{"formula": "trigonal Li3LaAs2 (10-10) surface", "sg": "P-3m1", "case": "7.5-Å-thick slab", "xc": "r²SCAN+D3(BJ)", "E_surf [J m⁻²]": 1.36}
{"formula": "monoclinic BiIn3Sb2Te9", "sg": "Cm", "case": "free-standing 2D crystal, thickness of 2 layers", "xc": "r²SCAN+D3(BJ)", "cleaving energy [J m⁻²]": 0.32}
{"formula": "MgV2HfO6", "sg": "R3", "case": "Sb substituting for Hf, 1 in 4", "xc": "HSE06", "calculated gap between the highest occupied and lowest unoccupied levels [eV]": 1.065, "net magnetic moment of the simulation cell (spin only) [μB]": 17, "largest local spin magnetic moment μ_spin [μB]": 2.214}
{"formula": "V3C", "sg": "Pnma", "xc": "HSE06", "cell volume per atom [Å³ per atom]": 10.7}
{"formula": "tetragonal Sr4ZnIn", "sg": "P4/mmm", "case": "B(i) (q = 0), pure-element reservoirs, 24-atom supercell", "xc": "r²SCAN+D3(BJ)-ATM+SOC", "remark": "doubtful: it includes the strain energy of another functional's geometry", "formation energy E_f [eV]": 1.37}
{"formula": "triclinic Pd8Al7Ir", "sg": "P1", "case": "closely spaced dopants", "xc": "PBEsol", "remark": "doubtful: the average over energy may be far from the value at the Fermi level itself, and can even change the other way", "electronic density of states near the Fermi level (within about 0.4 eV) [states/eV per atom]": 0.366}
{"formula": "cubic TaCoNiAl (110) surface", "sg": "F-43m", "case": "4.2-Å-thick slab", "xc": "LDA", "work function Φ [eV]": 4.78}
{"formula": "orthorhombic ordered PbS0.8Te0.2", "sg": "Immm", "case": "V(S) (q = 0) (site 2 of 2), 30-atom host supercell", "xc": "r2SCAN", "average displacement of first-nearest-neighbor atoms away from the defect site [Å]": -0.049, "largest displacement of a host atom [Å]": 0.130}
{"formula": "cubic MgTiIrRh", "sg": "F-43m", "case": "Rh(Mg) (q = 0), 32-atom host supercell", "xc": "r2SCAN", "average displacement of first-nearest-neighbor atoms away from the defect site [Å]": 0.037, "largest displacement of a host atom [Å]": 0.061}
{"formula": "VCdI4", "case": "neutral V vacancy in a sheet, 36-atom cell", "xc": "HSE06", "remark": "doubtful", "calculated widest band gap in the vicinity of the Fermi level [eV]": 1.344}
{"formula": "tetragonal Ti4RuPd (101) surface", "sg": "P4/mmm", "case": "8.7-Å-thick slab", "xc": "WC", "work function Φ [eV]": 2.90}
{"formula": "tetragonal Pd4Ni4Pt", "sg": "I4/mmm", "xc": "HISS", "electronic density of states near the Fermi level (within about 0.4 eV) [states/eV per atom]": 0.397, "spin polarization ratio near the Fermi energy [%]": -43.12, "largest local spin magnetic moment μ_spin [μB]": 1.022, "mixing enthalpy with respect to I4/mmm Pd4Ni5 and I4/mmm Pd4Pt5 [meV atom⁻¹]": -27.29}
{"formula": "hexagonal LaGa3", "sg": "P63/mmc", "xc": "PBEsol", "electronic density of states near the Fermi level (within about 0.4 eV) [states/eV per atom]": 0.319}
{"formula": "cubic LaCrF6 (001) surface", "sg": "Fm-3m", "case": "4.2-Å-thick slab", "xc": "PBEsol", "E_surf [J m⁻²]": 0.65}
{"formula": "rhombohedral Sn3TeSe8", "sg": "R-3m", "case": "free-standing 2D crystal, 1 ML", "xc": "HSE06+BSE", "Eb (lowest direct exciton) [eV]": 0.478, "excitation energy of the lowest-lying bright excitonic state [eV]": 1.230}
{"formula": "orthorhombic Ta2NbW5", "sg": "Pmm2", "case": "W(Ta) (q = 0) (12-fold site), pure-element reservoirs, 32-atom supercell", "xc": "HSE06", "remark": "doubtful: it includes the strain energy of another functional's geometry", "formation energy E_f [eV]": -0.04}